| compound | space group | method | bulk modulus B [GPa] |
|---|---|---|---|
| ZrTiSn | P-62m | MACE-MPA-0 (machine-learned potential) | 110 |
| La2P2SeS | Pnma | PET-OMAD-S+D3(BJ) (machine-learned potential) | 56 |
| Ru3CrTa2 | R-3m | SevenNet-l3i5 (machine-learned potential) | 221 |
| GaCoMn | I4mm | PBEsol | 110 |